Computed values

compound & symmetry & case & method & remark & result \\
\hline
HfTa2 & P63/mmc & (11-23) surface & r2SCAN & - & γ_surf 2.3 J/m^2 \\
niobium trisulphide-HP & - & (101̄) surface plane & r²SCAN+rVV10 & - & γ_surf 0.2 J/m^2 \\
SrCa₂V₂O₈ & R3̄ & - & r²SCAN+U & - & heat of formation -3.0 eV atom⁻¹ \\
mercury thioindate thiospinel & - & - & r²SCAN+rVV10 & - & heat of formation -0.7 eV atom⁻¹ \\
Cd₂ZnO₃ & Imm2 & - & r2SCAN & - & mean atomic volume 15 Å³ per atom \\
MnHfCl₆ & P3̄1c & - & r²SCAN+U+rVV10 & without scattering by spins & BTE-calculated LTC along the a axis at 300 K using r2SCAN+U 1.75 W m-1 K-1; lattice contribution to the thermal conductivity along b at 300 K (Peierls–Boltzmann equation, r2SCAN with a Hubbard U correction) 1.75 W m-1 K-1; phonon thermal conductivity in the c direction at 300 K from the BTE with r2SCAN+U force constants 0.59 W m-1 K-1; orientation-averaged κph at 300 K with all elements monoisotopic (Boltzmann transport, r2SCAN with a Hubbard U correction) 1.37 W m-1 K-1; lattice thermal conductivity κl along the highest-conductivity direction at 300 K, calculated using r²SCAN+U with a dispersion correction 1.75 W m-1 K-1 \\
Y₂Te₃ (diyttrium tritelluride) & Fddd & - & HSE06 & - & heat of formation -1.7 eV atom⁻¹ \\
CaZn₄Se₅ & P3m1 & (101̄0) surface plane & r2SCAN & - & γ_surf 0.4 J/m^2 \\